Computed values

Compound  Case  Method  Remark  C_Q (e²qQ/h) of ⁷¹Ga [MHz]  Asymmetry ηQ of the quadrupole coupling tensor
am-InGaZnO₄  Ga atom (bonded to 5 O; 2.46 Å from the defect) at interstitial H (charge -1; as a hydroxyl; nearest metals Zn at 2.4 Å, Ga at 2.5 Å, Ga at 2.7 Å, Zn at 2.9 Å and Zn at 2.9 Å)  DFT (r2SCAN)  such values missed their lab check; a learned potential made the glass; it may ionize in a larger cell; metals trap two of the electrons, and in HSE06 such forms are almost never as stable as charge +1  -15.4  0.76